Computed values

crystal	space group	experiment	functional	remark	result
RbTlF4	#57	RbTlF4 (Pca21): density 5.77 g/cm³ (measured density)	r2SCAN	-	theoretical density 5.58 g cm⁻³; decomposition energy ΔEd (compound minus competing phases) -2 meV per atom; atomisation energy per atom 3.46 eV/atom
LiCa2PdH6	#123	-	r2SCAN	-	magnetic moment per atom 0.00 μB per atom
CoBeSi	#189	-	a learned potential, which relaxed it where DFT didn't	-	MLIP-relaxed volume 10.01 Å³ per atom; formation energy of the structure optimised solely with a machine-learnt potential -0.256 eV/atom; energy above hull after MLIP-only relaxation 127 meV per atom
ZrNb2O6F2	#35	-	r2SCAN	-	decomposition energy ΔEd (compound minus competing phases) 92 meV per atom
NaSnCl3	#161	-	PBEsol	-	magnetic moment per atom 0.00 μB per atom
LiMgVO4	#63	-	r2SCAN	without LO-TO splitting	top zone-centre optical mode 885 cm⁻¹
AgAl2SbTe2	#119	-	r2SCAN+rVV10	-	calculated band gap Eg 1.01 eV
Y2AlH2	#139	-	r2SCAN	-	theoretical density 4.13 g cm⁻³; decomposition energy ΔEd (compound minus competing phases) 3 meV per atom; atomisation energy per atom 3.98 eV/atom; electronic density of states at the Fermi level N(EF) 0.24 per eV per atom
Cu3TaTe3Se	#160	-	HSE06	-	calculated band gap Eg 1.75 eV
LiSc2O3	#71	-	r2SCAN	-	theoretical density 3.91 g cm⁻³; atomisation energy per atom 6.23 eV/atom; electronic density of states at the Fermi level N(EF) 0.255 per eV per atom
HoHf3TaC5	#160	-	r2SCAN	-	volume per atom 12.7 Å³ per atom
ScOI	P4/nmm	-	HSE06+D3	-	calculated minimum direct band gap 3.83 eV; theoretical density 5.26 g cm⁻³
Ca4Ga3Si5	#25	-	PBEsol	-	theoretical density 3.44 g cm⁻³; electronic density of states at the Fermi level N(EF) 0.35 per eV per atom
LiMg2Pt2Ge2	#115	-	PBEsol	-	volume per atom 16.3 Å³ per atom
KMn4SbSe3	#107	-	r2SCAN+rVV10	-	ΔHf -0.77 eV/atom
Pt2Cu2Zn	#139	-	r2SCAN	-	ΔHf -0.33 eV/atom